DFT results

| Compound | Space group | System | Functional | Remark | Surface energy σ [J/m^2] |
|---|---|---|---|---|---|
| Ge2STe | Cm | (010) surface, 6.0 Å film | MACE-MPA-0 (machine-learned potential) | - | 0.28 |
| (110)-oriented L10 NiCu surface | - | 3.5 Å thin film | WC | - | 2.52 |
| (10-10)-oriented Ir3CuCo2Al6 surface | P-3m1, #164 | 7.3 Å thin film | MACE-MPA-0 (machine-learned potential) | - | 2.08 |
| NbMo | Cmmm | (100) surface, 8.1 Å film | DFT-PBEsol | doubtful: it includes the strain energy of another functional's geometry | 3.26 |
| (001)-oriented rock-salt RbBr surface | - | 10.2 Å thin film | DFT (LDA) | - | 0.19 |
| (11-20)-oriented Lu2Pt2BiSb surface | R3m, #160 | 9.2 Å thin film | DFT-PBE | doubtful: it includes the strain energy of another functional's geometry | 1.14 |
| ZrTiSi2 | Pmn21 | (100) surface, 5.6 Å film | DFT-PBEsol | doubtful: it includes the strain energy of another functional's geometry | 2.13 |
| (10-10)-oriented YAuSn surface | P63mc, #186 | 12.2 Å thin film | DFT-PBE | - | 1.22 |